Compound	Space group	Case	Functional	Remark	Result
YScCu2O2Se2	P4mm	-	DFT-PBEsol	-	me* 2.08 m_0
TaVMoRu	P4mm	-	DFT-HSE06	-	DOS near EF (about ±0.4 eV) 0.298 states/eV per atom
K2Zn3O4	C2/c	N_O (site 1 of 2), 1 in 16	DFT-r2SCAN	-	M_tot per cell 1 μ_B; largest local spin magnetic moment μ_spin 0.584 μ_B
LaPt2Ge(100) surface	Pnma	3.8 Å film	DFT-PBEsol	-	calculated VBM–CBM gap 0.00 eV
La4Sn2O(100) surface	I4/mmm	9.6 Å film	r²SCAN+D3(BJ)-ATM	-	surface energy γ 0.99 J m⁻²
Hf2TaC2N	P3m1	-	HSE12s	-	DOS near EF (about ±0.4 eV) 0.228 states/eV per atom
SrCaNCl	R3m	-	DFT-HSE06	-	calculated VBM–CBM gap 3.23 eV
SrMn2C2(100) surface	I4/mmm	5.3 Å film	PBEsol+DMFT	-	calculated VBM–CBM gap 0.00 eV
CoAsTe	P213	(001) surface, 14.8 Å film	HISS	-	calculated minimum direct band gap 1.391 eV
LaCoNiAs2(100) surface	I-4m2	8.1 Å film	DFT-PBEsol	-	DOS near EF (about ±0.2 eV) 0.822 states/eV per atom; spin polarization around the Fermi energy -13.43 %; largest local spin magnetic moment μ_spin 0.538 μ_B
HfZrCr4	F-43m	neutral V_Hf, 24-atom cell	DFT-r2SCAN	-	DOS near EF (about ±0.4 eV) 1.086 states/eV per atom
YScO3	Pnma	Hf_Y, 1 in 8	PET-OMat-S (machine-learned potential)	-	substitution energy E_sub 0.95 eV
Mg4CdZnO6	C2/m	neutral Cd_Zn, 48-atom cell	DFT-r2SCAN	-	average outward displacement of the defect's nearest neighbors 0.102 Å; largest host-atom relaxation distance 0.109 Å
Ti2MnFe(110) surface	Fm-3m	8.3 Å film	DFT-r2SCAN	doubtful	mean nearest-neighbor separation 2.542 Å; height difference between the highest and lowest nuclei in the film 6.723 Å; minimum atomic pair distance r_min 2.499 Å
CsRbTe3	Cmc21	-	DFT-PBEsol	-	hole effective mass mh* harmonically averaged over directions 0.510 m_0
GaAl4P2Sb3	Cm	Ge_Sb (next to 2 Al and 2 Ga), 1 in 9	DFT-HSE06	-	calculated largest energy gap near the Fermi level 1.107 eV; calculated occupied-unoccupied gap 0.000 eV
SrHgO2	-	(11-20)-oriented film, about 12 Å thick	HSEsol	-	calculated VBM–CBM gap 3.51 eV
HfTiGe2O8	Cm	neutral V_Ge (site 1 of 2), 36-atom cell, from the pure elements	OFR2	doubtful: it includes the strain energy of another functional's geometry	defect formation enthalpy ΔHf 10.64 eV
Sn4S3Se4Te	Pm	neutral S_Se (site 2 of 4), 24-atom cell	rVV10	-	DOS near EF (about ±0.4 eV) 0.176 states/eV per atom
Rb2KVOF5	I4mm	Na_Rb, 1 in 6	DFT-r2SCAN	doubtful: the run may have ended in a false, metastable or unconverged electronic or spin state	M_tot per cell 1 μ_B; largest local spin magnetic moment μ_spin 0.761 μ_B
MgZnO2	Pm	N substituting for O (site 2 of 6), 1 in 16	DFT (LDA)	-	M_tot per cell 1 μ_B; largest local spin magnetic moment μ_spin 0.759 μ_B
2H-NbSe2	-	Sc_Nb, 25% Sc	optB88-vdW	-	DOS near EF (about ±0.4 eV) 0.784 states/eV per atom
davemaoite (CaSiO3)	Pm-3m	W_Ca, 1 in 8	mBEEF	-	calculated largest energy gap near the Fermi level 2.745 eV; calculated occupied-unoccupied gap 0.000 eV
Ni4Au3(100) surface	I4/mmm	5.5 Å film	DFT-PBEsol	-	surface energy γ 1.57 J m⁻²